Simulation summary

crystal; symmetry; case; functional; remark; result
SbI4; Imma; Ge substituting for Sb, 1 in 6; PBE+D3(BJ); -; density of states within about 0.4 eV of the Fermi level 0.680 states/eV per atom
WMo₃N₄; P6̄m2; carbon atom occupying a nitrogen lattice site (next to 3 Mo and 3 W), site fraction 1/16; PBEsol; -; "lattice constant a 2.838 Å; lattice constant c 11.33 Å; mean distance from the doped site to its 6 nearest neighbours 2.158 Å; change in volume per atom 0.193 %"
TiMoCo; Ima2; (010) facet, film 8.8 angstroms in thickness; PBEsol; -; work function 3.8 eV
cubic BaZrO₃; Pm3̄m; bismuth atom occupying a zirconium lattice site, site fraction 1/8; vdW-DF2; doubtful; "net spin moment of the cell 0.407 μB; largest spin moment on one atom 0.071 μB"
L12 TiCo3; Pm-3m; Mo substituting for Ti, 1 in 8; LDA; -; "density of states within about 0.4 eV of the Fermi level 1.285 states/eV per atom; net spin moment of the cell 0.067 μB; largest spin moment on one atom 0.004 μB"
orthorhombic PtSi; Pnma; (100) surface, 11.3 Å film; PBEsol; doubtful: it includes the strain energy of another functional's geometry; surface energy 1.8 J/m²
PtNiSi₂; P4mm; -; PBEsol; -; volume 13 Å³ per atom
CaCdBi₄O₁₂; Pm; -; LDA; -; mean electron effective mass 0.58 electron masses